Simulation summary

La<sub>4</sub>O<sub>9</sub>Y<sub>2</sub> (C2/m, no. 12), at 15 GPa | PBE | V/N: 14.2 A^3/atom
CoNi<sub>2</sub> (Fm-3m, no. 225) | PBEsol | E<sub>form</sub>: 0.56 eV/atom